Computed values

r2SCAN+rVV10 gives C11H13Cl2N3O8 (space group P21) a N 2p orbital occupancy per atom of 3.6, a band center ε_2p − E_VBM of occupied N states of -6.64 eV, a Cl 3p orbital occupancy per atom of 1.4 and a band center ε_3p − E_VBM of occupied Cl states of -8.29 eV.
r2SCAN gives Ni9Al2As (space group P4/mmm) an As 4p orbital occupancy per atom of 3.7 and a band center ε_4p − E_F of occupied As states of -5.80 eV.
r2SCAN gives Pd4Au4Sn (space group I4/mmm) a Pd 4d orbital occupancy per atom of 9.4, a band center ε_4d − E_F of occupied Pd states of -2.35 eV, an Au 5d orbital occupancy per atom of 9.7, a band center ε_5d − E_F of occupied Au states of -4.48 eV, a Sn 5s orbital occupancy per atom of 1.5 and a band center ε_5s − E_F of occupied Sn states of -7.81 eV.
r2SCAN predicts that Sr7Ir4O15 (space group P21) has an Ir 5d orbital occupancy per atom of 6.7, a band center ε_5d − E_VBM of occupied Ir states of -3.85 eV, an O 2p orbital occupancy per atom of 5.1 and a band center ε_2p − E_VBM of occupied O states of -3.66 eV.
r2SCAN predicts that LaPdSn3 (space group Pmn21) has a Sn 5s orbital occupancy per atom of 1.4, a band center ε_5s − E_F of occupied Sn states of -7.42 eV, a Sn 5p orbital occupancy per atom of 2.6 and a band center ε_5p − E_F of occupied Sn states of -2.80 eV.
r2SCAN predicts that La6Rh3Zn (space group P21/m) has a Zn 3d orbital occupancy per atom of 9.9 and a band center ε_3d − E_F of occupied Zn states of -7.24 eV.
r2SCAN+rVV10 gives Sr6P3N (space group R-3) a P 3p orbital occupancy per atom of 4.9, a band center ε_3p − E_VBM of occupied P states of -0.86 eV, a N 2p orbital occupancy per atom of 4.9 and a band center ε_2p − E_VBM of occupied N states of -0.59 eV.
r2SCAN+U gives Li4NiMn3(PO4)4 (space group Pm) a Ni 3d orbital occupancy per atom of 8.2, a band center ε_3d − E_VBM of occupied Ni states of -3.49 eV, a Mn 3d orbital occupancy per atom of 5.2, a band center ε_3d − E_VBM of occupied Mn states of -2.11 eV, a P 3p orbital occupancy per atom of 1.1 and a band center ε_3p − E_VBM of occupied P states of -6.46 eV.
r2SCAN+U+rVV10 predicts that K3Na3VI8 (space group R-3m) has a K 3p orbital occupancy per atom of 6.0, a band center ε_3p − E_VBM of occupied K states of -13.23 eV, a V 3d orbital occupancy per atom of 3.6, a band center ε_3d − E_VBM of occupied V states of -0.51 eV, an I 5p orbital occupancy per atom of 5.7 and a band center ε_5p − E_VBM of occupied I states of -1.69 eV.
r2SCAN+rVV10 predicts that C30H24CoN4O14 (space group P-1) has a N 2p orbital occupancy per atom of 2.1, a band center ε_2p − E_VBM of occupied N states of -7.84 eV, a H 1s orbital occupancy per atom of 0.6, a band center ε_1s − E_VBM of occupied H states of -7.62 eV, a Co 3d orbital occupancy per atom of 7.2 and a band center ε_3d − E_VBM of occupied Co states of -1.78 eV.
r2SCAN predicts that La2Rh4GaP3 (space group P-4m2) has a La 5d orbital occupancy per atom of 2.2, a band center ε_5d − E_F of occupied La states of -3.01 eV, a La 4f orbital occupancy per atom of 0.2, a band center ε_4f − E_F of occupied La states of -2.20 eV, a Rh 4d orbital occupancy per atom of 8.3 and a band center ε_4d − E_F of occupied Rh states of -3.12 eV.
r2SCAN predicts that La3Ni7Ag2 (space group R-3m) has an Ag 4d orbital occupancy per atom of 9.7 and a band center ε_4d − E_F of occupied Ag states of -5.64 eV.
r2SCAN+rVV10 predicts that Ba4Sb3 (space group I-43d) has a Ba 5p orbital occupancy per atom of 6.0, a band center ε_5p − E_F of occupied Ba states of -13.15 eV, a Sb 5s orbital occupancy per atom of 1.8, a band center ε_5s − E_F of occupied Sb states of -7.65 eV, a Sb 5p orbital occupancy per atom of 4.8 and a band center ε_5p − E_F of occupied Sb states of -0.78 eV.
r2SCAN predicts that TiTa4W5 (space group P4/mmm) has a Ti 3d orbital occupancy per atom of 2.9, a band center ε_3d − E_F of occupied Ti states of -1.32 eV, a Ta 5d orbital occupancy per atom of 4.0, a band center ε_5d − E_F of occupied Ta states of -2.15 eV, a W 5d orbital occupancy per atom of 5.0 and a band center ε_5d − E_F of occupied W states of -1.96 eV.
r2SCAN predicts that TmOsB2 (space group Pnma) has a Tm 5d orbital occupancy per atom of 2.2, a band center ε_5d − E_F of occupied Tm states of -3.25 eV, an Os 5d orbital occupancy per atom of 6.8, a band center ε_5d − E_F of occupied Os states of -3.30 eV, a B 2p orbital occupancy per atom of 2.5 and a band center ε_2p − E_F of occupied B states of -4.47 eV.
r2SCAN+U predicts that Cs2RbMnF6 (space group I4/m) has a Cs 5p orbital occupancy per atom of 6.0, a band center ε_5p − E_VBM of occupied Cs states of -7.19 eV, a Rb 4p orbital occupancy per atom of 6.0, a band center ε_4p − E_VBM of occupied Rb states of -9.39 eV, a Mn 3d orbital occupancy per atom of 4.8 and a band center ε_3d − E_VBM of occupied Mn states of -3.84 eV.
r2SCAN predicts that La2MnIn8 (space group P4/mmm) has an In 5s orbital occupancy per atom of 1.2, a band center ε_5s − E_F of occupied In states of -5.32 eV, an In 5p orbital occupancy per atom of 1.9 and a band center ε_5p − E_F of occupied In states of -2.72 eV.
r2SCAN predicts that Sc6SbSe4 (space group Cmcm) has a Se 4p orbital occupancy per atom of 4.7 and a band center ε_4p − E_F of occupied Se states of -5.02 eV.
r2SCAN+rVV10 gives Tl2UTe3 (space group C2/m) a Tl 6s orbital occupancy per atom of 1.9, a band center ε_6s − E_F of occupied Tl states of -4.80 eV, a Tl 6p orbital occupancy per atom of 1.1, a U 6d orbital occupancy per atom of 2.4, a U 5f orbital occupancy per atom of 2.9 and a band center ε_5f − E_F of occupied U states of -0.73 eV.
r2SCAN predicts that BaCu6Sn2 (space group P4/mmm) has a Ba 5p orbital occupancy per atom of 6.0, a band center ε_5p − E_F of occupied Ba states of -13.56 eV, a Cu 3d orbital occupancy per atom of 9.8, a band center ε_3d − E_F of occupied Cu states of -2.91 eV, a Sn 5s orbital occupancy per atom of 1.6 and a band center ε_5s − E_F of occupied Sn states of -7.45 eV.
r2SCAN+rVV10 gives C5H16N2O11S2U (space group P-1) a N 2p orbital occupancy per atom of 3.5, a band center ε_2p − E_VBM of occupied N states of -7.08 eV, a H 1s orbital occupancy per atom of 0.6, a band center ε_1s − E_VBM of occupied H states of -5.61 eV, a U 6d orbital occupancy per atom of 1.7 and a band center ε_6d − E_VBM of occupied U states of -3.77 eV.
r2SCAN+rVV10 predicts that RbAg2BiBr6 (space group R3) has a Rb 4p orbital occupancy per atom of 6.0, a band center ε_4p − E_VBM of occupied Rb states of -10.23 eV, an Ag 4d orbital occupancy per atom of 9.9, a band center ε_4d − E_VBM of occupied Ag states of -2.37 eV, a Bi 6s orbital occupancy per atom of 2.0 and a band center ε_6s − E_VBM of occupied Bi states of -10.33 eV.
r2SCAN predicts that Sc6CoZn3 (space group P21/m) has a Sc 3d orbital occupancy per atom of 2.0, a band center ε_3d − E_F of occupied Sc states of -1.42 eV, a Co 3d orbital occupancy per atom of 7.8, a band center ε_3d − E_F of occupied Co states of -2.12 eV, a Zn 3d orbital occupancy per atom of 9.9 and a band center ε_3d − E_F of occupied Zn states of -7.19 eV.
r2SCAN+U predicts that CoTi(SO4)3 (space group Cc) has an O 2p orbital occupancy per atom of 4.9 and a band center ε_2p − E_VBM of occupied O states of -3.75 eV.
r2SCAN+rVV10 predicts that TlSbO2 (space group C2/c) has a Tl 6s orbital occupancy per atom of 1.7, a band center ε_6s − E_VBM of occupied Tl states of -3.97 eV, a Tl 6p orbital occupancy per atom of 0.8, a band center ε_6p − E_VBM of occupied Tl states of -3.47 eV, a Sb 5s orbital occupancy per atom of 1.4 and a band center ε_5s − E_VBM of occupied Sb states of -7.24 eV.
r2SCAN predicts that LaNi4Au (space group F-43m) has an Au 5d orbital occupancy per atom of 9.6 and a band center ε_5d − E_F of occupied Au states of -4.43 eV.
r2SCAN gives Ni5As (space group C2/m) a Ni 3d orbital occupancy per atom of 8.9, a band center ε_3d − E_F of occupied Ni states of -2.02 eV, an As 4s orbital occupancy per atom of 1.6, a band center ε_4s − E_F of occupied As states of -12.97 eV, an As 4p orbital occupancy per atom of 3.7 and a band center ε_4p − E_F of occupied As states of -5.88 eV.
r2SCAN predicts that Sc6AgGa3 (space group P21/m) has a Ga 4p orbital occupancy per atom of 2.6 and a band center ε_4p − E_F of occupied Ga states of -2.18 eV.
r2SCAN predicts that Mg3Pd12Te (space group P4/mmm) has a Pd 4d orbital occupancy per atom of 9.4, a band center ε_4d − E_F of occupied Pd states of -2.60 eV, a Te 5s orbital occupancy per atom of 1.8, a band center ε_5s − E_F of occupied Te states of -12.34 eV, a Te 5p orbital occupancy per atom of 3.8 and a band center ε_5p − E_F of occupied Te states of -5.47 eV.
r2SCAN gives YVGe3 (space group P63/mmc) a Ge 4p orbital occupancy per atom of 2.9 and a band center ε_4p − E_F of occupied Ge states of -3.39 eV.
r2SCAN+U+rVV10 gives CsMgMnBr5 (space group C2/c) a Cs 5p orbital occupancy per atom of 6.0, a band center ε_5p − E_VBM of occupied Cs states of -6.35 eV, a Mn 3d orbital occupancy per atom of 5.2, a band center ε_3d − E_VBM of occupied Mn states of -2.80 eV, a Br 4p orbital occupancy per atom of 5.7 and a band center ε_4p − E_VBM of occupied Br states of -1.36 eV.
r2SCAN predicts that Cs3CdH5 (space group I4/mcm) has a Cs 5p orbital occupancy per atom of 6.0, a band center ε_5p − E_VBM of occupied Cs states of -8.60 eV, a Cd 4d orbital occupancy per atom of 10, a band center ε_4d − E_VBM of occupied Cd states of -7.70 eV, a H 1s orbital occupancy per atom of 1.6 and a band center ε_1s − E_VBM of occupied H states of -1.77 eV.